magnesium peroxide in R-3m
functional: MACE-MPA-0 (machine-learned potential)
energy relative to the Pa-3 structure: 39.47 meV/atom